r2SCAN predicts that Y4N2S in C2/m has an Y 4d electron count per atom (filled states) of 1.8, an occupied Y 4d band center relative to the Fermi level of -2.53 eV, a N 2p electron count per atom (filled states) of 4.1, an occupied N 2p band center relative to the Fermi level of -3.65 eV, a S 3p electron count per atom (filled states) of 4.6 and an occupied S 3p band center relative to the Fermi level of -4.80 eV.

r2SCAN predicts that the thorium platinum phosphide Th₂PtP₂ in No. 194 has a P 3p electron count per atom (filled states) of 3.6 and an occupied P 3p band center relative to the Fermi level of -3.68 eV.

r2SCAN gives Au₃SiBi in No. 74 a Bi 6p electron count per atom (filled states) of 3.0 and an occupied Bi 6p band center relative to the Fermi level of -3.33 eV.

r2SCAN gives Ti5GaSb2 in I4/mcm a Ti 3d electron count per atom (filled states) of 3.0, an occupied Ti 3d band center relative to the Fermi level of -1.42 eV, a Ga 4s electron count per atom (filled states) of 1.1, an occupied Ga 4s band center relative to the Fermi level of -6.93 eV, a Ga 4p electron count per atom (filled states) of 2.6 and an occupied Ga 4p band center relative to the Fermi level of -2.80 eV.

r2SCAN predicts that MgMnRh₂ intermetallic in No. 123 has a Mn 3d electron count per atom (filled states) of 5.5, an occupied Mn 3d band center relative to the Fermi level of -2.78 eV, a Rh 4d electron count per atom (filled states) of 8.6 and an occupied Rh 4d band center relative to the Fermi level of -2.29 eV.

r2SCAN gives La₈RhIr₃Au₄ intermetallic in No. 166 an Ir 5d electron count per atom (filled states) of 8.1, an occupied Ir 5d band center relative to the Fermi level of -2.51 eV, an Au 5d electron count per atom (filled states) of 9.6 and an occupied Au 5d band center relative to the Fermi level of -4.92 eV.

r2SCAN gives LaOs2B2 in Fddd a B 2p electron count per atom (filled states) of 2.5 and an occupied B 2p band center relative to the Fermi level of -3.54 eV.

r2SCAN+U gives the lithium cobalt chloride Li₂CoCl₄ in No. 10 a Co 3d electron count per atom (filled states) of 7.2, a VBM-referenced center of mass of the occupied Co 3d partial DOS of -2.79 eV, a Cl 3p electron count per atom (filled states) of 5.7 and a VBM-referenced center of mass of the occupied Cl 3p partial DOS of -1.96 eV.

r2SCAN+U gives the manganese scandium fluoride MnScF₇ in No. 4 a Mn 3d electron count per atom (filled states) of 4.5, a VBM-referenced center of mass of the occupied Mn 3d partial DOS of -3.84 eV, a Sc 3d electron count per atom (filled states) of 0.9, a VBM-referenced center of mass of the occupied Sc 3d partial DOS of -3.23 eV, a F 2p electron count per atom (filled states) of 5.5 and a VBM-referenced center of mass of the occupied F 2p partial DOS of -2.30 eV.

r2SCAN predicts that Ce₂SbON in No. 119 has a Sb 5p electron count per atom (filled states) of 3.6, a VBM-referenced center of mass of the occupied Sb 5p partial DOS of -1.68 eV, an O 2p electron count per atom (filled states) of 4.6, a VBM-referenced center of mass of the occupied O 2p partial DOS of -5.01 eV, a N 2p electron count per atom (filled states) of 3.7 and a VBM-referenced center of mass of the occupied N 2p partial DOS of -3.00 eV.

r2SCAN gives SrMgAgGa₂ intermetallic in No. 44 an Ag 4d electron count per atom (filled states) of 9.8, an occupied Ag 4d band center relative to the Fermi level of -5.24 eV, a Ga 4s electron count per atom (filled states) of 1.4, an occupied Ga 4s band center relative to the Fermi level of -6.17 eV, a Ga 4p electron count per atom (filled states) of 2.8 and an occupied Ga 4p band center relative to the Fermi level of -2.27 eV.

r2SCAN+U gives CaNi₂(PO₄)₂ in No. 15 a Ni 3d electron count per atom (filled states) of 8.2, a VBM-referenced center of mass of the occupied Ni 3d partial DOS of -2.76 eV, a P 3p electron count per atom (filled states) of 1.0, a VBM-referenced center of mass of the occupied P 3p partial DOS of -5.32 eV, an O 2p electron count per atom (filled states) of 5.1 and a VBM-referenced center of mass of the occupied O 2p partial DOS of -3.13 eV.

r2SCAN predicts that the rhodium zinc boride Rh₁₈Zn₁₁B₈ in No. 127 has a Rh 4d electron count per atom (filled states) of 8.4, an occupied Rh 4d band center relative to the Fermi level of -2.94 eV, a Zn 3d electron count per atom (filled states) of 10, an occupied Zn 3d band center relative to the Fermi level of -7.25 eV, a B 2p electron count per atom (filled states) of 2.4 and an occupied B 2p band center relative to the Fermi level of -4.84 eV.

r2SCAN+rVV10 gives LiPb2SbTe4 in P2/m a Pb 6s electron count per atom (filled states) of 1.9, a VBM-referenced center of mass of the occupied Pb 6s partial DOS of -7.87 eV, a Pb 6p electron count per atom (filled states) of 1.8, a Sb 5s electron count per atom (filled states) of 1.9, a VBM-referenced center of mass of the occupied Sb 5s partial DOS of -9.13 eV and a Sb 5p electron count per atom (filled states) of 2.7.

r2SCAN gives MnIrGa intermetallic in No. 189 a Ga 4p electron count per atom (filled states) of 2.4 and an occupied Ga 4p band center relative to the Fermi level of -3.95 eV.

r2SCAN+rVV10 predicts that the lead palladium bromide PbPdBr₆ in No. 15 has a Pb 6s electron count per atom (filled states) of 2.0, a VBM-referenced center of mass of the occupied Pb 6s partial DOS of -6.51 eV, a Pb 6p electron count per atom (filled states) of 1.3, a Pd 4d electron count per atom (filled states) of 8.5, a VBM-referenced center of mass of the occupied Pd 4d partial DOS of -3.48 eV and a Br 4p electron count per atom (filled states) of 5.2.

r2SCAN predicts that BaNiSn2Ge in I4mm has a Sn 5p electron count per atom (filled states) of 2.8, an occupied Sn 5p band center relative to the Fermi level of -3.04 eV, a Ge 4s electron count per atom (filled states) of 1.6, an occupied Ge 4s band center relative to the Fermi level of -8.28 eV, a Ge 4p electron count per atom (filled states) of 3.1 and an occupied Ge 4p band center relative to the Fermi level of -2.71 eV.

r2SCAN predicts that YScO3 in Pnma has an Y 4d electron count per atom (filled states) of 1.2, a VBM-referenced center of mass of the occupied Y 4d partial DOS of -2.23 eV, a Sc 3d electron count per atom (filled states) of 1.2, a VBM-referenced center of mass of the occupied Sc 3d partial DOS of -2.28 eV, an O 2p electron count per atom (filled states) of 5.0 and a VBM-referenced center of mass of the occupied O 2p partial DOS of -1.66 eV.

r2SCAN predicts that the titanium manganese silicide TiMnSi in No. 189 has a Ti 3d electron count per atom (filled states) of 3.0, an occupied Ti 3d band center relative to the Fermi level of -1.89 eV, a Mn 3d electron count per atom (filled states) of 5.7, an occupied Mn 3d band center relative to the Fermi level of -2.74 eV, a Si 3p electron count per atom (filled states) of 3.3 and an occupied Si 3p band center relative to the Fermi level of -3.48 eV.

r2SCAN+rVV10 gives C₁₈H₁₄FN₃O₂S₂ in No. 2 a C 2p electron count per atom (filled states) of 2.7, a VBM-referenced center of mass of the occupied C 2p partial DOS of -5.45 eV, a H 1s electron count per atom (filled states) of 0.7, a VBM-referenced center of mass of the occupied H 1s partial DOS of -6.08 eV, an O 2p electron count per atom (filled states) of 4.4 and a VBM-referenced center of mass of the occupied O 2p partial DOS of -4.60 eV.

r2SCAN predicts that Hf₆CuBi₂ intermetallic in No. 189 has a Bi 6p electron count per atom (filled states) of 3.6 and an occupied Bi 6p band center relative to the Fermi level of -3.85 eV.

r2SCAN+rVV10 gives LaAcIn2Se4 in P2/m a La 5d electron count per atom (filled states) of 1.7, a La 4f electron count per atom (filled states) of 0.2, a VBM-referenced center of mass of the occupied La 4f partial DOS of -2.00 eV, an In 5s electron count per atom (filled states) of 1.9, a VBM-referenced center of mass of the occupied In 5s partial DOS of -3.28 eV and an In 5p electron count per atom (filled states) of 0.9.

r2SCAN+rVV10 predicts that the rubidium iron sulfide RbFeS₂ in No. 15 has a Rb 4p electron count per atom (filled states) of 6.0, a VBM-referenced center of mass of the occupied Rb 4p partial DOS of -10.60 eV, a Fe 3d electron count per atom (filled states) of 6.3, a VBM-referenced center of mass of the occupied Fe 3d partial DOS of -3.64 eV, a S 3p electron count per atom (filled states) of 4.9 and a VBM-referenced center of mass of the occupied S 3p partial DOS of -2.52 eV.

r2SCAN predicts that ZrAs₂O₇ in No. 14 has a Zr 4d electron count per atom (filled states) of 1.7, a VBM-referenced center of mass of the occupied Zr 4d partial DOS of -3.08 eV, an As 4s electron count per atom (filled states) of 0.5, a VBM-referenced center of mass of the occupied As 4s partial DOS of -8.38 eV, an As 4p electron count per atom (filled states) of 1.1 and a VBM-referenced center of mass of the occupied As 4p partial DOS of -4.49 eV.